Compound, Space group, Case, Method, Result
Y3ScTe4, Cmmm, -, r²SCAN+rVV10, elastic constant C11 107 GPa; elastic constant C12 16.7 GPa; elastic constant C13 82.3 GPa; elastic constant C22 173 GPa; elastic constant C23 16.5 GPa; elastic constant C33 106 GPa
orthorhombic Ba2RhIrN2, Pmmm, -, DFT (r2SCAN), volume per atom 20.7 Å3/atom
monoclinic Na3Tl2RuO6, C2/m, Ru-99 Mossbauer data, DFT (r2SCAN), "δ_IS (Ru, rel. to Ru metal) -0.26 mm/s; Ru Mössbauer quadrupole coupling constant e²qQ 0.41 mm/s; V_zz(Ru) 5.25 ×10²¹ V/m²; Ru-site field-gradient asymmetry parameter 0.06"
tetragonal Mg3HfRh4, P4/mmm, -, DFT (r2SCAN), theoretical E_gap 0.00 eV
KYTeSe, R3m, -, r²SCAN+rVV10, ΔH_f -1.85 eV per atom
tetragonal Y4RhIn3, P4/mmm, -, DFT (r2SCAN), ΔH_f -0.68 eV per atom
monoclinic C28H18Br4CuF2N2O2, C2, -, r²SCAN+rVV10, V_zz(N) -4.78 ×10²¹ V/m²; N-site field-gradient asymmetry parameter 0.33; N NQCC (absolute value) 2.36 MHz; highest N NQR frequency 1.97 MHz; V_zz(Cu) 8.03 ×10²¹ V/m²; Cu-site field-gradient asymmetry parameter 0.81
orthorhombic Ba2Pd2Sn, Fdd2, -, DFT (r2SCAN), D(E_F) 0.068 per eV per atom
orthorhombic MgRuPtSn, Pmmm, -, DFT (r2SCAN), volume per atom 16.0 Å3/atom
YAgTeS, P21, -, DFT (r2SCAN), r²SCAN bandgap excluding SOC 1.09 eV
tetragonal CaMgP, I4/mmm, -, DFT (r2SCAN), D(E_F) 0.089 per eV per atom
monoclinic IrPd2Bi4, C2/m, -, DFT (r2SCAN), unscreened Drude plasma frequency ħω_p 4.56 eV; lowest principal unscreened plasma frequency 3.62 eV; ħω of the lowest plasmon 15.73 eV; −ε′/ε″ (633 nm) 0.40; absorptance averaged over the solar spectrum in the opaque limit 34 %; visible light transmittance of a 10 nm film 22 %
tetragonal Gd4Cu2O, I4/mmm, -, DFT (r2SCAN), magnetic moment per atom 0.00 μB per atom
tetragonal Sc2Rh5B2Sb, P4/mbm, -, DFT (r2SCAN), resistivity–mean free path product along the worst axis 56.8 ×10⁻¹⁶ Ω m²
HfSnO4, I41/a, -, DFT (r2SCAN), average QTAIM charge of Hf 2.77 e; average QTAIM charge of Sn 2.55 e; average QTAIM charge of O -1.33 e
hexagonal Lu3Ni7B2, P63/mmc, -, DFT (r2SCAN), D(E_F) 0.45 per eV per atom